Formula & Case & Functional & Remark & Result \\
\hline
GeSe$_{2}$ in the amorphous state & one H2O molecule, at one cell's bottleneck, centred 2.38 Å from the nearest atom of the undisturbed glass, closest contact H to Se 2.55 Å & transition-state theory on r2SCAN+rVV10 & not checked against measurements; a learned potential made the glass; may hold only below about 10^3 Pa; uncertain by an order of magnitude or more; a real film may be far more permeable & log10 of the permeability in mol/(m s Pa) (that cell's, dilute gas, 25 °C) -16.2 \\
beta-Si$_{3}$N$_{4}$ & complex formed by substitutional aluminum on the silicon site and a nitrogen vacancy, on the N site with 3 Si neighbours at a mean 1.73 Å, net spin 1 μB at charge +1 and 0 μB at charge 0 & HSE06 & one charge is never the lowest (negative U); from an extrapolated curve; such values missed their lab check & relaxation energy (charge +1, from the geometry of charge 0) 1.25 eV; Huang Rhys factor (charge +1, from the geometry of charge 0) 34 \\